Computed values

formula  space group  system  functional  remark  electron effective mass [m_e]
Ge8Se3Te5  Cm  -  DFT-LDA  -  0.31
GaAl$_4$As$_5$  Cm  -1% uniaxial strain along [001]  mBJ  doubtful  0.37
SnMgSiGeN$_4$  Cm  +2% biaxial strain in the (001) plane, other dimensions held  DFT (PBEsol)  -  0.59
TiGeO$_4$  R-3m  -  DFT (PBEsol)  doubtful  3.05
Mo$_2$SeTe$_3$  P3m1  -  PBE+D3(BJ)  -  0.47
InS  -  two-dimensional crystal, -1.5% uniaxial strain in its plane, at right angles to a shortest lattice vector  DFT-LDA  -  0.23
LaPbAlTiO$_6$  P4$_2$/mmc  -  AM05  doubtful  1.31
GaAl$_2$N$_3$  Immm  +1.6% uniaxial strain along [100], other dimensions held  DFT (r2SCAN)  -  0.38
NaH$_6$SeO$_6$F  R3  -  DFT (PBE)  -  0.90
NaCl-type CaSe  -  -  DFT-LDA  -  0.36
LaYAl$_2$O$_6$  P4/mmm  -  vdW-DF-cx  -  0.50
Ruddlesden–Popper Na$_2$La$_2$Ti$_3$O$_{10}$  -  at 2 GPa  DFT (r2SCAN)  -  0.62